{"compound": "monoclinic HfW₃Ge₂Si₆", "space_group": "#8", "method": "DFT-PBEsol", "volume [A^3/atom]": 14.3}
{"compound": "monoclinic Ga₃AlAs₃Sb", "space_group": "#8", "system": "+1.6% [001] uniaxial strain", "method": "DFT-r2SCAN", "volume [A^3/atom]": 24.5}